Within transition-state theory on r2SCAN+rVV10 (no better than guessing on published processes), the initial uptake of dicarbonyl(cyclopentadienyl)(ethyl)ruthenium with no inhibitor on amorphous Si3N4 with 4.3 NH2 and 4.3 NH per nm² versus amorphous SiO2 with 4.1 OH per nm² (precursor at 10 Pa) (remark: this method missed its lab check on sticking probabilities; first steps on ideal surfaces, not a film's selectivity; one patch of a glass that a learned potential made; the slab has a lower form; this approach missed its lab check on selectivity; uptake on SiO2 is rough) is found to have a log10(R_Si₃N₄/R_SiO₂) for uptake at 150 °C of -5.6 and a log10(R_Si₃N₄/R_SiO₂) for uptake at 250 °C of -5.7.